DFT results

| Compound | System | Theory | Remark | ¹⁷O NMR quadrupolar coupling parameter C_Q [MHz] |
|---|---|---|---|---|
| amorphous In-Ga oxide (In:Ga = 1:2) | O atom (bonded to 1 In and 2 Ga; 2.51 Å from the defect) at an O vacancy (charge +2; the missing O was bonded to 1 In and 2 Ga; nearest metals Ga at 1.7 Å, Ga at 2.0 Å, In at 2.5 Å, Ga at 3.0 Å and Ga at 3.0 Å) | LAK on r2SCAN geometries | such values missed their lab check; a learned potential made the glass | 4.51 |